According to HSE06 hybrid DFT, glassy GaGeAsS (atomic ratio Ga:Ge:As:S = 11:11.5:24:53.5) (remark: a learned potential made the glass) has a computed band gap E_g excluding band-tail states of 2.50 eV.